Calculated properties

R-stacked WS2(top)/MoS2(bottom) bilayer in the AbA BcB registry, sites lettered from the bottom, anions in capitals, strained to a common lattice, doped by two symmetric gates, carriers at 300 K, atoms held fixed, steps are vacuum above minus below, each extrapolated to the plane midway between the outermost atoms by rev-vdW-DF2 (remark: the same calculation in r2SCAN+rVV10 missed its lab check) -> electrostatic potential step with 3×10¹³ holes per cm² 28.7 mV, electrostatic potential step with 1×10¹³ holes per cm² -5.4 mV, electrostatic potential step with 0.3×10¹³ holes per cm² -19.5 mV, electrostatic potential step with no carriers -26.0 mV, electrostatic potential step with 0.3×10¹³ electrons per cm² -1.3 mV, electrostatic potential step with 1×10¹³ electrons per cm² 50.5 mV
van der Waals stack of 4 MoSe2 monolayers arranged as AbA/BcB/AbA/BcB, anions in capital letters, lowest plane first, gate-doped equally from both sides, carrier distribution at 300 K, atoms not allowed to move, steps give the vacuum over the slab relative to that under it, both extrapolated to the plane equidistant from the topmost and bottommost atoms by rev-vdW-DF2 with spin-orbit coupling (remark: the same calculation in r2SCAN+rVV10 missed its lab check) -> electrostatic potential step with 3×10¹³ holes per cm² -44.2 mV, electrostatic potential step with 1×10¹³ holes per cm² -60.4 mV, electrostatic potential step with 0.3×10¹³ holes per cm² -58.1 mV, electrostatic potential step with no carriers -55.1 mV, electrostatic potential step with 0.3×10¹³ electrons per cm² -55.7 mV, electrostatic potential step with 1×10¹³ electrons per cm² -53.5 mV
a parallel bilayer of MoSi2N4 in AbBcBbA BcCaCcB stacking, sites lettered from the bottom, anions in capitals, doped by two symmetric gates, carriers at 300 K, atoms held fixed, steps are vacuum above minus below, each extrapolated to the plane midway between the outermost atoms by rev-vdW-DF2 (remark: the same calculation in r2SCAN+rVV10 missed its lab check) -> electrostatic potential step with 3×10¹³ holes per cm² 14.1 mV, electrostatic potential step with 1×10¹³ holes per cm² 42.5 mV, electrostatic potential step with 0.3×10¹³ holes per cm² 91.9 mV, electrostatic potential step with no carriers 135.6 mV, electrostatic potential step with 0.3×10¹³ electrons per cm² 82.0 mV, electrostatic potential step with 1×10¹³ electrons per cm² 37.2 mV
AbC/AcB structure of antiparallel (AP) bilayer HfSe2, anions in capital letters, lowest plane first, gate-doped equally from both sides, carrier distribution at 300 K, atoms not allowed to move, steps give the vacuum over the slab relative to that under it, both extrapolated to the plane equidistant from the topmost and bottommost atoms by rev-vdW-DF2 with spin-orbit coupling (remark: the same calculation in r2SCAN+rVV10 missed its lab check) -> electrostatic potential step with 3×10¹³ holes per cm² 47.3 mV, electrostatic potential step with 1×10¹³ holes per cm² 56.6 mV, electrostatic potential step with 0.3×10¹³ holes per cm² 68.1 mV, electrostatic potential step with no carriers 78.4 mV, electrostatic potential step with 0.3×10¹³ electrons per cm² 60.3 mV, electrostatic potential step with 1×10¹³ electrons per cm² 37.2 mV
AbC/AcB structure of antiparallel (AP) bilayer ZrSe2, anions in capital letters, lowest plane first, gate-doped equally from both sides, carrier distribution at 300 K, atoms not allowed to move, steps give the vacuum over the slab relative to that under it, both extrapolated to the plane equidistant from the topmost and bottommost atoms by rev-vdW-DF2 (remark: the same calculation in r2SCAN+rVV10 missed its lab check) -> electrostatic potential step with 3×10¹³ holes per cm² 46.9 mV, electrostatic potential step with 1×10¹³ holes per cm² 59.9 mV, electrostatic potential step with 0.3×10¹³ holes per cm² 76.5 mV, electrostatic potential step with no carriers 89.0 mV, electrostatic potential step with 0.3×10¹³ electrons per cm² 69.2 mV, electrostatic potential step with 1×10¹³ electrons per cm² 43.2 mV
AbA-BcB-AbA-stacked 3-layer MoS2, anions in capital letters, lowest plane first, gate-doped equally from both sides, carrier distribution at 300 K, atoms not allowed to move, steps give the vacuum over the slab relative to that under it, both extrapolated to the plane equidistant from the topmost and bottommost atoms by rev-vdW-DF2 (remark: the same calculation in r2SCAN+rVV10 missed its lab check) -> electrostatic potential step with 3×10¹³ holes per cm² 0.0 mV, electrostatic potential step with 1×10¹³ holes per cm² 0.0 mV, electrostatic potential step with 0.3×10¹³ holes per cm² 0.0 mV, electrostatic potential step with no carriers 0.0 mV, electrostatic potential step with 0.3×10¹³ electrons per cm² 0.0 mV, electrostatic potential step with 1×10¹³ electrons per cm² 0.0 mV
AbC/AcB structure of antiparallel (AP) bilayer PtS2, anions in capital letters, lowest plane first, gate-doped equally from both sides, carrier distribution at 300 K, atoms not allowed to move, steps give the vacuum over the slab relative to that under it, both extrapolated to the plane equidistant from the topmost and bottommost atoms by r²SCAN+rVV10 (remark: this method missed its lab check) -> electrostatic potential step with 3×10¹³ holes per cm² 82.0 mV, electrostatic potential step with 1×10¹³ holes per cm² 90.7 mV, electrostatic potential step with 0.3×10¹³ holes per cm² 94.1 mV, electrostatic potential step with no carriers 95.7 mV, electrostatic potential step with 0.3×10¹³ electrons per cm² 90.9 mV, electrostatic potential step with 1×10¹³ electrons per cm² 81.1 mV
AbC/AcB structure of antiparallel (AP) bilayer HfS2, anions in capital letters, lowest plane first, gate-doped equally from both sides, carrier distribution at 300 K, atoms not allowed to move, steps give the vacuum over the slab relative to that under it, both extrapolated to the plane equidistant from the topmost and bottommost atoms by rev-vdW-DF2 with spin-orbit coupling (remark: the same calculation in r2SCAN+rVV10 missed its lab check) -> electrostatic potential step with 3×10¹³ holes per cm² 22.3 mV, electrostatic potential step with 1×10¹³ holes per cm² 29.3 mV, electrostatic potential step with 0.3×10¹³ holes per cm² 37.9 mV, electrostatic potential step with no carriers 47.3 mV, electrostatic potential step with 0.3×10¹³ electrons per cm² 33.1 mV, electrostatic potential step with 1×10¹³ electrons per cm² 19.5 mV
AbC/AcB structure of antiparallel (AP) bilayer SnSe2, anions in capital letters, lowest plane first, gate-doped equally from both sides, carrier distribution at 300 K, atoms not allowed to move, steps give the vacuum over the slab relative to that under it, both extrapolated to the plane equidistant from the topmost and bottommost atoms by r²SCAN+rVV10 (remark: this method missed its lab check) -> electrostatic potential step with 3×10¹³ holes per cm² 2.3 mV, electrostatic potential step with 1×10¹³ holes per cm² 8.0 mV, electrostatic potential step with 0.3×10¹³ holes per cm² 13.1 mV, electrostatic potential step with no carriers 16.8 mV, electrostatic potential step with 0.3×10¹³ electrons per cm² 10.6 mV, electrostatic potential step with 1×10¹³ electrons per cm² -0.7 mV
2L BN (parallel, Ab/Bc), anions in capital letters, lowest plane first, gate-doped equally from both sides, carrier distribution at 300 K, atoms not allowed to move, steps give the vacuum over the slab relative to that under it, both extrapolated to the plane equidistant from the topmost and bottommost atoms by DFT-LDA (remark: the same calculation in r2SCAN+rVV10 missed its lab check) -> electrostatic potential step with 3×10¹³ holes per cm² 33.7 mV, electrostatic potential step with 1×10¹³ holes per cm² 85.0 mV, electrostatic potential step with 0.3×10¹³ holes per cm² 127.4 mV, electrostatic potential step with no carriers 151.2 mV
R-stacked bilayer of trigonal prismatic WSe2 with the top-layer anions directly above the bottom-layer metal atoms, anions in capital letters, lowest plane first, gate-doped equally from both sides, carrier distribution at 300 K, atoms not allowed to move, steps give the vacuum over the slab relative to that under it, both extrapolated to the plane equidistant from the topmost and bottommost atoms by rev-vdW-DF2 (remark: the same calculation in r2SCAN+rVV10 missed its lab check) -> electrostatic potential step with 3×10¹³ holes per cm² -26.5 mV, electrostatic potential step with 1×10¹³ holes per cm² -43.8 mV, electrostatic potential step with 0.3×10¹³ holes per cm² -50.5 mV, electrostatic potential step with no carriers -53.4 mV, electrostatic potential step with 0.3×10¹³ electrons per cm² -49.1 mV, electrostatic potential step with 1×10¹³ electrons per cm² -40.5 mV
AbA-BcB-AbA-stacked 3-layer WS2, anions in capital letters, lowest plane first, gate-doped equally from both sides, carrier distribution at 300 K, atoms not allowed to move, steps give the vacuum over the slab relative to that under it, both extrapolated to the plane equidistant from the topmost and bottommost atoms by DFT-LDA (remark: the same calculation in r2SCAN+rVV10 missed its lab check) -> electrostatic potential step with 3×10¹³ holes per cm² 0.0 mV, electrostatic potential step with 1×10¹³ holes per cm² 0.0 mV, electrostatic potential step with 0.3×10¹³ holes per cm² 0.0 mV, electrostatic potential step with no carriers 0.0 mV, electrostatic potential step with 0.3×10¹³ electrons per cm² 0.0 mV, electrostatic potential step with 1×10¹³ electrons per cm² 0.0 mV
a parallel bilayer of InSe in AbbA BccB stacking, sites lettered from the bottom, anions in capitals, doped by two symmetric gates, carriers at 300 K, atoms held fixed, steps are vacuum above minus below, each extrapolated to the plane midway between the outermost atoms by r²SCAN+rVV10 (remark: this method missed its lab check) -> electrostatic potential step with 3×10¹³ holes per cm² -2.8 mV, electrostatic potential step with 1×10¹³ holes per cm² -1.8 mV, electrostatic potential step with 0.3×10¹³ holes per cm² -1.3 mV, electrostatic potential step with no carriers -1.1 mV, electrostatic potential step with 0.3×10¹³ electrons per cm² -2.4 mV, electrostatic potential step with 1×10¹³ electrons per cm² -4.8 mV
4-layer stack of H-MoTe2 in AbA BcB AbA BcB stacking, anions in capital letters, lowest plane first, gate-doped equally from both sides, carrier distribution at 300 K, atoms not allowed to move, steps give the vacuum over the slab relative to that under it, both extrapolated to the plane equidistant from the topmost and bottommost atoms by rev-vdW-DF2 (remark: the same calculation in r2SCAN+rVV10 missed its lab check) -> electrostatic potential step with 3×10¹³ holes per cm² -22.8 mV, electrostatic potential step with 1×10¹³ holes per cm² -47.2 mV, electrostatic potential step with 0.3×10¹³ holes per cm² -57.0 mV, electrostatic potential step with no carriers -58.2 mV, electrostatic potential step with 0.3×10¹³ electrons per cm² -58.5 mV, electrostatic potential step with 1×10¹³ electrons per cm² -55.6 mV
a bilayer of α-In2Se3-type In2S3 (fourfold side up) on α-In2Se3-type In2S3 (fourfold side down) in AbBcA BaCcB stacking, sites lettered from the bottom, anions in capitals, doped by two symmetric gates, carriers at 300 K, atoms held fixed, steps are vacuum above minus below, each extrapolated to the plane midway between the outermost atoms by rev-vdW-DF2 (remark: the same calculation in r2SCAN+rVV10 missed its lab check) -> electrostatic potential step with 3×10¹³ holes per cm² 8.4 mV, electrostatic potential step with 1×10¹³ holes per cm² 9.9 mV, electrostatic potential step with 0.3×10¹³ holes per cm² 10.6 mV, electrostatic potential step with no carriers 10.9 mV, electrostatic potential step with 0.3×10¹³ electrons per cm² 10.5 mV, electrostatic potential step with 1×10¹³ electrons per cm² 9.7 mV
a bilayer of α-In2Se3 (fourfold side up) on α-In2Se3 (fourfold side down) in AbBcA BaCcB stacking, sites lettered from the bottom, anions in capitals, doped by two symmetric gates, carriers at 300 K, atoms held fixed, steps are vacuum above minus below, each extrapolated to the plane midway between the outermost atoms by DFT-LDA (remark: the same calculation in r2SCAN+rVV10 missed its lab check) -> electrostatic potential step with 3×10¹³ holes per cm² 32.3 mV, electrostatic potential step with 1×10¹³ holes per cm² 37.4 mV, electrostatic potential step with 0.3×10¹³ holes per cm² 39.7 mV, electrostatic potential step with no carriers 40.8 mV, electrostatic potential step with 0.3×10¹³ electrons per cm² 39.2 mV, electrostatic potential step with 1×10¹³ electrons per cm² 35.4 mV